compound; symmetry; case; method; remark; mean distance to the nearest neighbour [Å]
rhombohedral Li3Ga2; #166; (0001) facet, 18.4-Å-thick slab; GGA-PBEsol; doubtful; 2.609